Computed values

* Zn at the (11-24)[1-100] symmetric tilt grain boundary in hcp Ru, substituting for Ru, 1.55 solute atoms per nm²: r2SCAN + Landauer transport (remark: this method missed its lab check on pure metals' clean boundaries; may not be converged) Δγ$_{GB}$ (specific resistance change from the clean GB) -0.063 fΩ m², ASR (area-specific resistance) 0.680 fΩ m², average reflection probability R 54.5 %, area-normalized Landauer conductance 0.8020 ×10¹⁵ S/m²
* F segregated to the Σ17 (530)[001] symmetrical tilt grain boundary in body-centered cubic W, substituting for W, 1.14 solute atoms per nm²: PBEsol + spin-orbit coupling + Landauer transport (remark: the same calculation in r2SCAN missed its lab check on pure metals' clean boundaries; may not be converged) Δγ$_{GB}$ (specific resistance change from the clean GB) -0.060 fΩ m², ASR (area-specific resistance) 1.56 fΩ m², average reflection probability R 55.0 %, area-normalized Landauer conductance 0.3514 ×10¹⁵ S/m²
* zinc-containing Σ = 5 (001) twist boundary in face-centred cubic Rh, substituting for Rh, 1.38 solute atoms per nm²: LAK + Landauer transport (remark: the same calculation in r2SCAN missed its lab check on pure metals' clean boundaries; may not be converged) Δγ$_{GB}$ (specific resistance change from the clean GB) 0.039 fΩ m², ASR (area-specific resistance) 0.414 fΩ m², average reflection probability R 49.9 %, area-normalized Landauer conductance 1.204 ×10¹⁵ S/m²
* bcc Mo Σ9 (221)[1$\bar{1}$0] symmetrical tilt grain boundary containing Ni, substituting for Mo, 3.36 solute atoms per nm²: r2SCAN + Landauer transport (remark: this method missed its lab check on pure metals' clean boundaries; may not be converged) Δγ$_{GB}$ (specific resistance change from the clean GB) 0.058 fΩ m², ASR (area-specific resistance) 0.952 fΩ m², average reflection probability R 53.3 %, area-normalized Landauer conductance 0.5596 ×10¹⁵ S/m²
* W-decorated Σ3(111)/[1$\bar{1}$0] coherent twin GB in fcc-Ir, substituting for Ir, 3.12 solute atoms per nm²: LAK + Landauer transport (remark: the same calculation in r2SCAN missed its lab check on pure metals' clean boundaries; may not be converged) Δγ$_{GB}$ (specific resistance change from the clean GB) 0.202 fΩ m², ASR (area-specific resistance) 0.302 fΩ m², average reflection probability R 35.9 %, area-normalized Landauer conductance 1.190 ×10¹⁵ S/m²
* Mg at the [1$\bar{1}$0]-tilt Σ11 (332) symmetric grain boundary in fcc Cu, substituting for Cu, 0.83 solute atoms per nm²: r2SCAN + Landauer transport (remark: this method missed its lab check on pure metals' clean boundaries; may not be converged) Δγ$_{GB}$ (specific resistance change from the clean GB) -0.003 fΩ m², ASR (area-specific resistance) 0.179 fΩ m², average reflection probability R 16.7 %, area-normalized Landauer conductance 0.9338 ×10¹⁵ S/m²
* Ta substituting for Al at the Σ5 (310)[001] symmetric tilt grain boundary in θ-CuAl2, 2.2 solute atoms per nm²: LAK + Landauer transport (remark: the same calculation in r2SCAN missed its lab check on pure metals' clean boundaries; may include another fault beside the boundary; may not be converged) Δγ$_{GB}$ (specific resistance change from the clean GB) 0.362 fΩ m², ASR (area-specific resistance) 0.886 fΩ m², average reflection probability R 44.6 %, area-normalized Landauer conductance 0.5032 ×10¹⁵ S/m²